{"formula": "P-copper tungsten sulfide", "case": "2D slab, 3 layers", "xc": "vdW-DF-cx", "calculated direct gap Eg,dir [eV]": 1.587}